Simulation summary

- parallel-stacked bilayer GaS halfway between the AbbA BccB and AbbA CaaC stackings, at -2% biaxial strain, sites lettered from the bottom, anions in capitals: rev-vdW-DF2 (remark: not checked against measurements) energy difference ΔE from the AbbA BccB stacking order 12.03 meV per unit cell, distance from the top atomic plane of the lower layer to the bottom atomic plane of the upper layer 3.260 Å
- parallel bilayer of GaSe-type InTe midway between AbbA BccB and AbbA CaaC stacking, sites lettered from the bottom, anions in capitals: rev-vdW-DF2 (remark: not checked against measurements; sensitive to the choice of valence shells) energy difference ΔE from the AbbA BccB stacking order 25.04 meV per unit cell, distance from the top atomic plane of the lower layer to the bottom atomic plane of the upper layer 3.401 Å